- chalcopyrite MgSiAs2 (I-42d), P substituting for As, 1 in 16: GGA-PBEsol substitutional energy -0.2 eV
- AsFeNa (P4/nmm), Fe-site Co (CoFe), 1 of 8 replaced: GGA-PBEsol substitutional energy -0.4 eV
- SnGe2 (P3m1), In substituting for Sn (site 2 of 2), 1 in 8: r²SCAN (remark: doubtful: it includes the strain energy of another functional's geometry) substitutional energy 0.2 eV
- InGaO3 (P63/mmc), Ge substituting for Ga, 1 in 6: PET-MAD-S 1.6+D3(BJ) (machine-learned potential) substitutional energy 1.1 eV
- 3R-CaSi2 (R-3m), Ge substituting for Si, under -1.2% of biaxial strain in the (0001) plane, 1 in 32: GGA-PBEsol substitutional energy -0.1 eV
- ordered AgCl0.5Br0.5 (P3m1), Ag-site Ni (NiAg) (next to 1 Br and 3 Cl), 1 of 18 replaced: PET-OMat-S (machine-learned potential) substitutional energy 1.1 eV
- GaIn2Sb3 (Cm), Ga-site Sn (SnGa), 1 of 5 replaced: SCAN (remark: doubtful: it includes the strain energy of another functional's geometry) substitutional energy 0.5 eV
- anatase-type O2Sn, Sn-site Pd (PdSn), 1 of 10 replaced: MACE-MPA-0 (machine-learned potential) substitutional energy 4.3 eV